Computed values

Within DFT (r2SCAN), Sc3Ir4Si4 (space group Immm) is found to have an unscreened Drude plasma energy of 3.05 eV, a lowest bare plasma energy over all polarisations of 2.38 eV, a lowest plasmon energy of 20.08 eV, an absorptance averaged over the solar spectrum in the opaque limit of 49 %, a visible light transmittance of a 10 nm film of 28 % and a width of the hyperbolic frequency range of 0.00 eV.

CuHfZrS4 (space group Imma) was studied in DFT (r2SCAN), where its unscreened Drude plasma energy equals 3.22 eV, its lowest bare plasma energy over all polarisations equals 3.07 eV, its lowest plasmon energy equals 19.77 eV, its absorptance averaged over the solar spectrum in the opaque limit equals 66 %, its visible light transmittance of a 10 nm film equals 39 % and its width of the hyperbolic frequency range equals 0.00 eV.

La2TiPd3Ge4 (space group P-4m2) was studied in DFT (r2SCAN), where its unscreened Drude plasma energy equals 3.24 eV, its lowest bare plasma energy over all polarisations equals 0.91 eV, its lowest plasmon energy equals 13.98 eV, its localized surface plasmon resonance quality factor −ε_1/ε_2 at 633 nm equals 0.04, its absorptance averaged over the solar spectrum in the opaque limit equals 45 % and its visible light transmittance of a 10 nm film equals 29 %.

SrLaPd2As2 (space group P-3m1) was studied in DFT (r2SCAN), where its unscreened Drude plasma energy equals 3.54 eV, its lowest bare plasma energy over all polarisations equals 0.53 eV, its lowest plasmon energy equals 12.66 eV, its absorptance averaged over the solar spectrum in the opaque limit equals 56 %, its visible light transmittance of a 10 nm film equals 40 % and its width of the hyperbolic frequency range equals 0.52 eV.

Within DFT (r2SCAN), SrCa8Pd6 (space group R-3) is found to have an unscreened Drude plasma energy of 2.92 eV, a lowest bare plasma energy over all polarisations of 2.78 eV, a lowest plasmon energy of 9.29 eV, a localized surface plasmon resonance quality factor −ε_1/ε_2 at 633 nm of 0.74, an absorptance averaged over the solar spectrum in the opaque limit of 39 % and a visible light transmittance of a 10 nm film of 46 %.

Sc8CTe4S3 (space group R-3m) was studied in DFT (r2SCAN), where its unscreened Drude plasma energy equals 2.10 eV, its lowest bare plasma energy over all polarisations equals 1.22 eV, its lowest plasmon energy equals 17.79 eV, its absorptance averaged over the solar spectrum in the opaque limit equals 58 %, its visible light transmittance of a 10 nm film equals 46 % and its width of the hyperbolic frequency range equals 0.00 eV.

Within DFT (r2SCAN), Sc5CBi2Sb (space group P4/mmm) is found to have an unscreened Drude plasma energy of 2.26 eV, a lowest bare plasma energy over all polarisations of 1.75 eV, a lowest plasmon energy of 14.88 eV, an absorptance averaged over the solar spectrum in the opaque limit of 57 %, a visible light transmittance of a 10 nm film of 34 % and a width of the hyperbolic frequency range of 0.00 eV.

Within DFT (r2SCAN), MgAu2In (space group P2/m) is found to have an unscreened Drude plasma energy of 7.77 eV, a lowest bare plasma energy over all polarisations of 7.21 eV, a lowest plasmon energy of 9.71 eV, a localized surface plasmon resonance quality factor −ε_1/ε_2 at 633 nm of 1.4, an absorptance averaged over the solar spectrum in the opaque limit of 18 % and a visible light transmittance of a 10 nm film of 18 %.